At the DFT (LDA) level, a neutral O interstitial in ScIn2Ga2N5 (R3m) (30-atom cell) shows a calculated widest gap near the Fermi level of 0.775 eV and a calculated gap between filled and empty levels of 0.775 eV.
According to DFT-HSE06, a neutral S-site vacancy (site 1 of 3) in Y2Cs2S3Te (P3m1, No. 156) (32-atom cell) has a calculated widest gap near the Fermi level of 1.011 eV, a calculated gap between filled and empty levels of 0.417 eV, a net spin moment of the cell of 0.000 μB and a largest spin moment on one atom of 0.000 μB.
At the DFT-HSE06 level, a neutral Ga-on-In antisite (site 3 of 5) in In5Ga2P5As2 (Cm) (42-atom cell) shows a calculated widest gap near the Fermi level of 0.908 eV and a calculated gap between filled and empty levels of 0.908 eV.
According to DFT-PBEsol, a P atom occupying a S lattice site in In2S2Te (I4_1md, No. 109) (1 in 12) (remark: doubtful) has a calculated widest gap near the Fermi level of 1.332 eV.
At the DFT (LDA) level, neutral antisite Se on the S sublattice (site 2 of 3) in In8Te2Se3S3 (Pm, No. 6) (32-atom cell) shows a calculated widest gap near the Fermi level of 0.311 eV and a calculated gap between filled and empty levels of 0.311 eV.
At the DFT-HSE06 level, a neutral Ga-site vacancy (next to 3 P and 1 Sb) in Ga3In2PSb4 (Cm, No. 8) (30-atom cell) shows a calculated widest gap near the Fermi level of 0.656 eV and a calculated gap between filled and empty levels of 0.000 eV.
According to CAM-B3LYP, a neutral U-site vacancy (site 1 of 2) in tricalcium uranate (Ca3UO6) (R-3, No. 148) (40-atom cell) (remark: doubtful) has a calculated widest gap near the Fermi level of 6.092 eV.
According to r2SCAN+rVV10, TiZrMg2N4 (P2/m, No. 10) has a calculated widest gap near the Fermi level of 0.894 eV and a calculated gap between filled and empty levels of 0.894 eV.